Computed values

When the Cd_Sb defect in a sheet of ScGe2SbSe5 (1 of 4 replaced) is calculated with DFT-r2SCAN (remark: doubtful: it includes the strain energy of another functional's geometry), the substitutional energy is -0.9 eV.

We ran DFT-PBE on the Tl_Pb defect (next to 6 Te) in MgPb2SeTe2 (No. 156) (1 of 8 replaced) (remark: doubtful: it includes the strain energy of another functional's geometry) and found that its substitutional energy is 0.6 eV.

We ran SevenNet-l3i5 (machine-learned potential) on the S_Se defect (7-fold site) in ZnNa6Se4 (No. 186) (1 of 16 replaced) and found that its substitutional energy is -0.1 eV.

When Zr substituting for Ta in TaNb3 (Fm-3m) (1 in 8) is calculated with SCAN (remark: doubtful: it includes the strain energy of another functional's geometry), the substitutional energy is 0.4 eV.

We ran DFT-PBEsol on the P_Ge defect in GeSi4C (No. 156) (1 of 4 replaced) and found that its substitutional energy is 1.0 eV.

We ran DFT-PBE on B substituting for C (site 4 of 4) in VSi3C4 (P3m1) (1 in 16) and found that its substitutional energy is 1.7 eV.

When Zn substituting for In (next to 6 Sb) in InSb (Cmcm) (1 in 12) is calculated with DFT-PBE, the substitutional energy is 0.5 eV.

We ran r2SCAN+D3(BJ) on Bi substituting for Se (next to 3 Ta) in TaMoSe4 (P-6m2) (1 in 16) and found that its substitutional energy is 2.1 eV.